Computed values

When Li2SrNiH6 (C2/m) is calculated with DFT (r2SCAN), the E_form is -0.37 eV atom⁻¹.
We ran r²SCAN+rVV10 on Ag₂HgSiTe₃Se (#8) and found that its E_form is -0.14 eV atom⁻¹.
When GaMo₄Te₄Se₄ (#216) is calculated with DFT (r2SCAN), the E_form is -0.55 eV atom⁻¹.
When Sm₂Ti₂O₇ (samarium dititanate) (#227) is calculated with DFT (r2SCAN), the E_form is -3.60 eV atom⁻¹.
When KNdW2O8 (C2/m) is calculated with DFT (r2SCAN), the E_form is -2.75 eV atom⁻¹.
We ran r²SCAN+rVV10 on AgI (silver(I) iodide) (#216) and found that its E_form is -0.25 eV atom⁻¹. In experiments on AgI (F-43m), the formation enthalpy is -14.91 kcal/mol (zinc blende (γ)).
We ran DFT (r2SCAN) on K2NiF4-type Sr₂HfO₄ and found that its E_form is -3.43 eV atom⁻¹.
We ran DFT (r2SCAN) on NaSr₃BiO₆ (#167) and found that its E_form is -2.33 eV atom⁻¹.
We ran r²SCAN+U on Rb₃FeO₃ (#12) and found that its E_form is -1.59 eV atom⁻¹.
When Ta2Te (P4/nmm) is calculated with r²SCAN+rVV10, the E_form is -0.26 eV atom⁻¹.
We ran DFT (r2SCAN) on Ca₆AlN₅ (#193) and found that its E_form is -1.09 eV atom⁻¹.
When Li₅NCl₂ (#166) is calculated with DFT (r2SCAN), the E_form is -1.27 eV atom⁻¹.
We ran DFT (r2SCAN) on bridgmanite (MgSiO3) (Pnma) and found that its E_form is -2.87 eV atom⁻¹. In experiments on it, the formation enthalpy is -1450 kJ/mol (perovskite, 298 K).
When Ba₂Nb₂O₇ (#12) is calculated with DFT (r2SCAN), the E_form is -3.08 eV atom⁻¹.
We ran DFT (r2SCAN) on SnV4O12 (C2) and found that its E_form is -2.33 eV atom⁻¹.
We ran DFT (r2SCAN) on CdIn2S4 (Fd-3m) and found that its E_form is -0.81 eV atom⁻¹.
When GeTeSe (#11) is calculated with r²SCAN+rVV10, the E_form is -0.10 eV atom⁻¹.
When Cu₂HgSiSeS₃ (#8) is calculated with DFT (r2SCAN), the E_form is -0.46 eV atom⁻¹.
We ran r²SCAN+rVV10 on MgBeTe₂ (#31) and found that its E_form is -0.70 eV atom⁻¹.
We ran DFT (r2SCAN) on V2O5 (Cc) and found that its E_form is -2.46 eV atom⁻¹. Measurements on V2O5 (Pmmn) find a formation enthalpy of -1558 kJ/mol, or -2.3064 eV/atom (298 K).
We ran r²SCAN+U on Cr(BF₄)F (#15) and found that its E_form is -2.91 eV atom⁻¹.
When Na₃RhCl₆ (sodium hexachlororhodate) (#163) is calculated with DFT (r2SCAN), the E_form is -1.60 eV atom⁻¹. In the lab, Na3RhCl6 (phase not stated) shows a formation enthalpy of -1555.2 kJ/mol.
When Pd20Te7 (R-3) is calculated with DFT (r2SCAN), the E_form is -0.28 eV atom⁻¹.
We ran DFT (r2SCAN) on Ba₂Nd₂Cu₂Ti₂O₁₁ (#123) and found that its E_form is -2.92 eV atom⁻¹.
We ran DFT (r2SCAN) on stannite CuZn2InS4 (I-42m) and found that its E_form is -0.81 eV atom⁻¹.
When ordered Mg₀.₂Hg₀.₈Te (#156) is calculated with r²SCAN+rVV10, the E_form is -0.32 eV atom⁻¹.
When Ti₃SnO₈ (#3) is calculated with DFT (r2SCAN), the E_form is -2.94 eV atom⁻¹.
When CePt₃ (#221) is calculated with DFT (r2SCAN), the E_form is -1.01 eV atom⁻¹.
We ran DFT (r2SCAN) on BaZnB₂O₅ (#5) and found that its E_form is -2.61 eV atom⁻¹.
We ran DFT (r2SCAN) on KAlSiO₄ (#159) and found that its E_form is -3.02 eV atom⁻¹. In the lab, K2Al2Si2O8 (phase not stated) shows a formation enthalpy of -1013.4 kcal/mol (298 K).
When SrCoF₅ (#15) is calculated with r²SCAN+U, the E_form is -3.06 eV atom⁻¹.
We ran DFT (r2SCAN) on Ca₆In₂O (#225) and found that its E_form is -1.01 eV atom⁻¹.